First-principles data

| crystal | case | theory | remark | result |
|---|---|---|---|---|
| surface reaction CH3CH(CH3)OH(ads) → CH3CH(CH2)OH(ads) + H(ads) on Mo(110) precovered with 2.3 ethylcyclopentadienyl groups per nm² | 1.75 nm² cell | harmonic transition-state theory on rev-vdW-DF2 | this method missed its lab check on clean surfaces' barriers; may be too fast, as any rise to the separated fragments isn't counted | base-10 logarithm of the forward reaction rate constant in s⁻¹ at 200 °C 3.1; base-10 logarithm of the forward reaction rate constant in s⁻¹ at 300 °C 4.7; base-10 logarithm of the forward reaction rate constant in s⁻¹ at 400 °C 5.9; log10 of the reactive sticking probability at 300 °C, assuming no blocking by the layer -7.7 |
| hydroxylated monoclinic ZrO2(001) slab with 7.5 bridging OH per square nanometre | etch step HBr(g) → Br (on 1 Zr) + H (on 1 O) (HBr splitting its H-Br bond, starting over Zr and O), 1.07 nm² cell | RPBE//r2SCAN+rVV10 | not checked against measurements | relative energy of the product (separated reactants = 0) -0.68 eV |
| initially bare anatase TiO2(001), after replacing 7.0 O per nm² by 2 Br each | removal of one surface atom as TiBr4(g), 1.28 nm² cell | HSE06//r2SCAN+rVV10 | not checked against measurements; a rebuilt layer, which a real surface needn't reach; an upper bound; the starting surface has a lower form | energy required for removal at the least strongly held site found, any ligands being taken from the surface -1.11 eV |
| vacancy-compensated Er-doped Pca2₁ ZrO2, Er on 6.25% of cation sites and vacancies on 1.56% of O sites | (111) film at -2% biaxial strain, one quasi-random Zr30Er2O63 cell, uniform polarization reversal through the tetragonal structure | GGA-PBEsol | the same calculation in r2SCAN+rVV10 missed its lab check; real films switch at far lower fields | homogeneous-switching coercive field from the path's steepest slope, forward 7.8 MV/cm; theoretical intrinsic coercivity from the steepest slope of the polarization-reversal path, backward 6.0 MV/cm |